Calculated properties

At the r2SCAN level, an Al dopant on a Zn site (site 1 of 3) in CdZn3Se4 (Cm) (sublattice concentration 1/12) shows a ΔE_sub of 1.1 eV.
At the r2SCAN level, a N dopant on an O site (next to 2 La and 3 Y) in LaY4LuO9 (Cm) (sublattice concentration 1/27) (remark: doubtful: the result may have an error that comes from the set-up or the analysis) shows an average distance from the impurity site to the 5 nearest atoms of 2.557 Å.
At the HSE06 level, neutral antisite Ca on the Sb sublattice (3-fold site) in CaSb3 (C2/m) (calculated in a cell of 32 atoms) shows a N(E) within ~0.4 eV of EF of 0.173 states/eV per atom.
At the r2SCAN level, the (110) surface of LaYRuPd (F-43m) (7.4 Å film) shows a N(E) within ~0.2 eV of EF of 0.550 states/eV per atom.
At the HSE06 level, a Ni dopant on a Sc site in wolframite-type scandium orthoniobate (sublattice concentration 1/4) shows a unit cell dimension a of 4.745 Å, a b of 5.657 Å, a lattice parameter c of 5.058 Å, an average distance from the impurity site to the 6 nearest atoms of 2.023 Å and an atomic volume change ΔΩ/Ω0 of -2.106 %.
According to r2SCAN+rVV10, a neutral Cu-site vacancy in Y2Rh3Cu (R-3m) (calculated in a cell of 24 atoms) has a N(E) within ~0.4 eV of EF of 0.763 states/eV per atom.
According to PBEsol, a (100) slab of MnAu3 (ca. 8 Å thick, outermost gold exchanged for copper) has a vacuum work function of 4.0 eV.
According to r2SCAN, a (001) slab of dilead trioxide (Pb2O3) (Pnma) (thickness t = 8.8 Å) has an EA of 4.2 eV.
At the HSE06 level, a neutral Ta-site vacancy in Ta4CuGa (I422) (24-atom cell, chemical potentials of the pure elements) (remark: doubtful: it includes the strain energy of another functional's geometry) shows a formation enthalpy of 3.9 eV.
According to LDA, a 2D slab of 2H-vanadium(IV) sulfide (P63/mmc) (number of layers: 1) has a N(E) within ~0.2 eV of EF of 0.982 states/eV per atom and a largest single-site spin moment (m_max) of 0.000 μB.
At the rVV10 level, a 2D slab of SnAsTe3 (R3m) (number of layers: 3) shows a vacuum work function of 5.1 eV.
According to HISS, the (110) surface of V2Pd3 (I4/mmm) (5.7 Å film) (remark: doubtful: it includes the strain energy of another functional's geometry) has a specific surface energy of 1.9 J/m².
At the MACE-MPA-0 (machine-learned potential) level, a Cu dopant on a Zn site in Hg3ZnS2Se2 (Cmm2) (sublattice concentration 1/4) shows a ΔE_sub of 1.1 eV.
At the HSE06 level, HfRuNiZn (Pmmm) shows a N(E) within ~0.4 eV of EF of 0.182 states/eV per atom, a Hill shear modulus of 82.47 GPa, an E_VRH of 214.7 GPa and a ν_VRH of 0.302.
At the MACE-MPA-0 (machine-learned potential) level, a Sb dopant on a Cu site in Mg4CuO5 (I4/mmm) (sublattice concentration 1/5) shows a ΔE_sub of -0.6 eV.
At the r2SCAN level, SrAg2Te2 (P-3m1) shows a mean atomic volume of 29 Å³ per atom.